Simulation summary

gallium nitride GaN, As_N-Ca_Ga complex, charge 0, spin 1/2, about C3v symmetry, nucleus: Ga with 4 N at 1.94 to 1.95 Å, 4.52 Å from the atom with the most spin, mean of 6 alike by r2SCAN on HSE06 geometries → CQ(⁶⁹Ga) 3.24 MHz, site spin magnetisation (Voronoi-cell integration) 0.002 electrons